## LiNb2Se4 in Pnnm
r²SCAN+D4 results
atomic volume: 20.3 Å^3/atom

## Sm2ThAlC in P42/mmc
r²SCAN results
atomic volume: 25.4 Å^3/atom

## MoAu2 in P6/mmm
r²SCAN results
atomic volume: 17.1 Å^3/atom

## NaAgIn4Pb in P4/mmm
r²SCAN+rVV10 results
atomic volume: 25.2 Å^3/atom